DFT results

Th3C2O (Immm), gap: HSE06; r²SCAN+rVV10, with independent particles; thickness for OD 3 at 193 nm 83 nm; film refractive index at 193 nm 2.05; Im(ñ) of the film at 193 nm 1.27
Ag$_{2}$AlBS$_{4}$ (I-4); Boltzmann equation in r²SCAN+rVV10; r2SCAN BTE coherent share of κ$_{lat}$ at 300 K 14.83 %; κ$_{L}$ anisotropy (max/min) at 300 K from the r²SCAN phonon BTE 1.15; lowest principal lattice thermal conductivity at 300 K from the phonon Boltzmann equation with r2SCAN force constants 1.13 W/m-K; r2SCAN BTE mode-averaged phonon linewidth normalized by frequency at 300 K 3.61 %; r²SCAN+rVV10 κ$_{l}$,avg at T = 300 K 1.2 W/m-K
zinc-blende GeSi; DFT-r2SCAN; D$_{calc}$ 3.92 g/cc; energy above the convex hull of competing phases 12 meV/atom
ZrIr (Cmcm); DFT-r2SCAN; shear elastic modulus 69 GPa; Young's modulus 186 GPa
Sc$_{4}$SiTe$_{3}$ (P2/c); r²SCAN+rVV10; net magnetization 0.00 Bohr magnetons per atom
chalcopyrite MgGeP$_{2}$; r²SCAN+rVV10; mean atomic volume 21.9 Å3/atom
Cu$_{3}$In$_{2}$GaSe$_{6}$ (C2); DFT-HSE06; computed band-gap energy 0.95 eV
LuMoO$_{4}$ (C2/c), temperature: 300; DFT-HSE06; Γ$_{4ph}$/Γ$_{total}$ of heat-carrying modes (300 K, BTE, HSE06) 4.7 %; Λ$_{50}$ at 300 K (phonon BTE, HSE06) 31.7 nm